First-principles data

| Formula | Space group | Case | Theory | Remark | Result | lab value |
|---|---|---|---|---|---|---|
| CsInO2 (cesium indium oxide) | P6_3/mmc | - | HSE06@PBE | - | theoretical smallest direct gap 3.592 eV | - |
| hcp Cd | P6_3/mmc | - | r2SCAN | - | lowest optical phonon at the zone centre (negative if imaginary) 35.29 cm⁻¹ | - |
| PtPdNi2Si4 (platinum palladium nickel silicide) | Pm | -2.4% (010) biaxial strain | RPBE | - | volume 13.9 Å³ per atom | - |
| Mg2TiGeO6 | R3 | - | r2SCAN | - | volume 10.0 Å³ per atom | - |
| high-temperature clinoenstatite (MgSiO3) | C2/c | (010) biaxial strain, ε_∥ = +1%, ε_⊥ = 0 | HSE06@PBE | - | theoretical smallest direct gap 6.453 eV | unstrained MgSiO3 (enstatite, Pbca): band gap = 8.8 eV (300 K, normal-incidence specular reflectance) |
| LiFeN (lithium iron nitride) | P6_3mc | ε = +1.5% along [0001], all other strain components zero | vdW-DF-C09 | without LO-TO splitting | highest zone-center phonon 724 cm⁻¹ | - |
| Na4RuIrO6 (sodium ruthenium iridium oxide) | C2 | +0.5% uniaxial strain parallel to [100] | PBEsol | - | magnetic moment 0.25 μB per atom | - |
| Pt2Pd2GeSi3 | Pm | +1.5% uniaxial strain along [001] | r2SCAN | - | density of states within about 0.4 eV of the Fermi level 0.255 states/eV per atom; energy relative to the unstrained cell 1.843 meV/atom; uniaxial stress, positive in tension 2.521 GPa | - |
| 2H delafossite CuInO2 | - | - | revPBE+D3(BJ) | - | lowest optical phonon at the zone centre (negative if imaginary) 32.10 cm⁻¹ | - |
| Mn3Pd3AsP2 | P-6 | - | PBEsol | - | magnetic moment 1.08 μB per atom | - |
| Cu-Sn compound CuSn4 | Ccce | -2% (001) biaxial strain | PBE | - | theoretical band gap 0.00 eV | - |
| GeSiO4 | Cmmm | -1.2% uniaxial strain along [001] | PBE0@PBE | - | theoretical band gap 6.03 eV | - |